Computed values

Calculations on the Co_i defect in GaN (gallium mononitride) (charge +1, spin 1, about C3v symmetry, nucleus: Ga with 4 N at 1.86 to 2.06 Å and 1 Co at 2.26 Å, 2.26 Å from the atom with the most spin, mean of 3 alike) with DD-PBE0 on HSE06 geometries (remark: the isotropic part lacks core polarization) yield an isotropic ⁶⁹Ga hyperfine coupling a of -26.9 MHz and an axial ⁶⁹Ga hyperfine coupling b (A∥ = a + 2b) of 1.11 MHz.